compound	system	method	remark	result
HfS2 (P-3m1) with P on 5.56% of the S sites (1.7×10²¹ cm⁻³)	bulk layered crystal, periodic array of neutral dopants, at the undoped r2SCAN+rVV10 lattice, no spin-orbit coupling	TASK on r2SCAN+rVV10 geometries	not checked against measurements	calculated intrinsic band gap of the host material 1.941 eV
GaN (space group P63mc) doped with 2.7×10²¹ cm⁻³ Ca (6.25% of the Ga sublattice)	periodic array of neutral dopants, at the undoped r2SCAN lattice, no spin-orbit coupling	TASK on r2SCAN geometries	not checked against measurements	calculated intrinsic band gap of the host material 2.987 eV
Bi-substituted In2O3 (Ia-3, 6.25% of the In sublattice, dopant concentration 1.9×10²¹ cm⁻³)	periodic array of neutral dopants, site beside 6 O, at the undoped r2SCAN lattice, site symmetry -3, no spin-orbit coupling	r2SCAN	not checked against measurements	calculated intrinsic band gap of the host material 1.647 eV
MgZnO2 in space group Pmc2₁ doped to 1.3×10²¹ cm⁻³ with Zr on the Mg sublattice (6.25% of sites)	ordered alloy, periodic array of neutral dopants, at the undoped r2SCAN lattice, no spin-orbit coupling	TASK on r2SCAN geometries	not checked against measurements	calculated intrinsic band gap of the host material 3.779 eV
wurtzite CdS (P63mc) with an Cl-for-S substitution level of 2.78%, 5.5×10²⁰ per cm³	periodic array of neutral dopants, at the undoped r2SCAN+rVV10 lattice, no spin-orbit coupling	TASK on r2SCAN geometries	not checked against measurements	calculated intrinsic band gap of the host material 2.785 eV
GaN (P63mc) with Ti on 6.25% of the Ga sites (2.7×10²¹ cm⁻³)	periodic array of neutral dopants, at the undoped r2SCAN lattice, site symmetry m, no spin-orbit coupling	r2SCAN	not checked against measurements	calculated intrinsic band gap of the host material 2.327 eV
2H-MoS2 (P63/mmc) with a substitutional Zr_Mo density of 7.7×10²⁰ cm⁻³ (4.17% of the Mo sublattice)	bulk layered crystal, periodic array of neutral dopants, at the undoped r2SCAN+rVV10 lattice, no spin-orbit coupling	HSE06 on r2SCAN+rVV10 geometries	not checked against measurements	calculated intrinsic band gap of the host material 1.489 eV; calculated bandgap from the top of the filled bands to the bottom of the empty bands in the doped cell, on the sampled k-mesh 0.333 eV
MgZnO2 (Pmc21) with In on 12.5% of the Mg sites (2.6×10²¹ cm⁻³)	ordered alloy, periodic array of neutral dopants, at the undoped r2SCAN lattice, no spin-orbit coupling	LAK on r2SCAN geometries	not checked against measurements	calculated intrinsic band gap of the host material 2.852 eV
ZnTe (F-43m) with As on 1.56% of the Te sites (2.8×10²⁰ cm⁻³)	periodic array of neutral dopants, at the undoped r2SCAN+rVV10 lattice, no spin-orbit coupling	TASK on r2SCAN geometries	not checked against measurements	calculated intrinsic band gap of the host material 2.624 eV
2H-MoS2 (P63/mmc) with a substitutional Ru_Mo density of 7.7×10²⁰ cm⁻³ (4.17% of the Mo sublattice)	bulk layered crystal, periodic array of neutral dopants, at the undoped r2SCAN+rVV10 lattice, site symmetry mm2, no spin-orbit coupling	HSE06 on r2SCAN+rVV10 geometries	not checked against measurements	calculated intrinsic band gap of the host material 1.489 eV
GaSb (F-43m) with B replacing 3.12% of the Ga atoms (5.5×10²⁰ cm⁻³)	periodic array of neutral dopants, at the undoped r2SCAN+rVV10 lattice, no spin-orbit coupling	LAK on r2SCAN geometries	not checked against measurements	calculated intrinsic band gap of the host material 0.762 eV
GaSb (space group F-43m) doped with Se to 1.1×10²¹ cm⁻³ (6.25% substitution of Sb)	periodic array of neutral dopants, at the undoped r2SCAN+rVV10 lattice, no spin-orbit coupling	r2SCAN	not checked against measurements	calculated intrinsic band gap of the host material 0.505 eV
O-doped Si (Fd-3m, 7.7×10²⁰ cm⁻³, 1.56 at.% substitutional O)	periodic array of neutral dopants, at the undoped r2SCAN lattice, site symmetry mm2, no spin-orbit coupling	HSE06 on r2SCAN geometries	not checked against measurements	calculated intrinsic band gap of the host material 1.142 eV
GaAs (space group F-43m) doped with Zr to 1.4×10²¹ cm⁻³ (6.25% substitution of Ga)	periodic array of neutral dopants, at the undoped r2SCAN lattice, no spin-orbit coupling	LAK on r2SCAN geometries	not checked against measurements	calculated intrinsic band gap of the host material 1.404 eV